| compound | space group | case | method | V/N [Å3/atom] |
|---|---|---|---|---|
| YLuAl2O6 | No. 121 | - | MACE-MPA-0 (machine-learned potential) | 10.1 |
| LiScS2 | No. 166 | -2% biaxial strain in the (0001) plane | DFT (PBE) | 17.5 |